Calculated properties

DFT-PBE predicts that Cs3Lu2Cl9 (R3m) has a ρ of 3.60 g/cm3, an energy above the convex hull of competing phases of -2 meV atom⁻¹ and an E_coh per atom of 3.91 eV/atom.

DFT-r2SCAN gives the tantalum ruthenium phosphide TaRuP (Pnma, #62) a ρ of 12.42 g/cm3, an energy above the convex hull of competing phases of -58 meV atom⁻¹, an E_coh per atom of 6.72 eV/atom and a density of states at the Fermi energy of 0.20 per eV per atom.

DFT-r2SCAN gives the cesium chromium fluoride Cs3CrF5 (P4/mbm, #127) a ρ of 4.60 g/cm3, an energy above the convex hull of competing phases of 53 meV atom⁻¹ and an E_coh per atom of 4.00 eV/atom.

r2SCAN+rVV10 predicts that the potassium silver selenide KAgSe (P4/nmm, #129) has a ρ of 4.93 g/cm3, an energy above the convex hull of competing phases of 8 meV atom⁻¹ and an E_coh per atom of 3.06 eV/atom. Experimentally, KAgSe (P4/nmm) has a density of 4.84 g/cm³ (PbFCl type, X-ray density, X-ray diffraction).

DFT-PBEsol predicts that Co3Si (P63/mmc) has a ρ of 8.42 g/cm3 and a density of states at the Fermi energy of 1.16 per eV per atom.

DFT-r2SCAN predicts that the calcium palladium silicide CaPd2Si (Pnma, #62) has a ρ of 6.61 g/cm3, an energy above the convex hull of competing phases of -27 meV atom⁻¹, an E_coh per atom of 4.58 eV/atom and a density of states at the Fermi energy of 0.36 per eV per atom.

r2SCAN+rVV10 predicts that vacancy-ordered double perovskite Rb2HfBr6 (Fm-3m, #225) has a ρ of 4.66 g/cm3, an energy above the convex hull of competing phases of -83 meV atom⁻¹ and an E_coh per atom of 3.78 eV/atom.

DFT-r2SCAN predicts that ScZrIn2 intermetallic (P4/mmm, #123) has a ρ of 6.88 g/cm3, an energy above the convex hull of competing phases of 2 meV atom⁻¹, an E_coh per atom of 4.12 eV/atom and a density of states at the Fermi energy of 0.57 per eV per atom.

r2SCAN+rVV10 predicts that Ba2Pt intermetallic (P-3m1, #164) has a ρ of 5.73 g/cm3, an energy above the convex hull of competing phases of 17 meV atom⁻¹, an E_coh per atom of 4.18 eV/atom and a density of states at the Fermi energy of 0.50 per eV per atom.

DFT-r2SCAN predicts that RbLiCu2S3 (P42/mmc) has a ρ of 3.76 g/cm3, an energy above the convex hull of competing phases of 68 meV atom⁻¹, an E_coh per atom of 3.48 eV/atom and a density of states at the Fermi energy of 0.61 per eV per atom.

DFT-r2SCAN gives the potassium gold arsenide K2AuAs (P3121, #152) a ρ of 4.47 g/cm3 and an E_coh per atom of 2.59 eV/atom.

DFT-r2SCAN predicts that AcRu2Ga2 intermetallic (I4/mmm, #139) has a ρ of 9.60 g/cm3, an energy above the convex hull of competing phases of 0 meV atom⁻¹, an E_coh per atom of 4.81 eV/atom and a density of states at the Fermi energy of 0.71 per eV per atom.

r2SCAN+U predicts that the vanadium fluoride V2F5 (C2, #5) has a ρ of 3.86 g/cm3, an energy above the convex hull of competing phases of 25 meV atom⁻¹ and a density of states at the Fermi energy of 0.22 per eV per atom.

DFT-r2SCAN predicts that cubic perovskite CsYbF3 has a ρ of 6.23 g/cm3, an energy above the convex hull of competing phases of 4 meV atom⁻¹ and an E_coh per atom of 4.66 eV/atom.

r2SCAN+rVV10 gives HgTi4WF4 (Cm) a ρ of 7.47 g/cm3, an energy above the convex hull of competing phases of 91 meV atom⁻¹, an E_coh per atom of 5.17 eV/atom and a density of states at the Fermi energy of 0.47 per eV per atom.

r2SCAN+rVV10 predicts that the actinium magnesium antimonide Ac2MgSb4 (P-4m2, #115) has a ρ of 6.99 g/cm3, an energy above the convex hull of competing phases of 10 meV atom⁻¹, an E_coh per atom of 3.92 eV/atom and a density of states at the Fermi energy of 0.23 per eV per atom.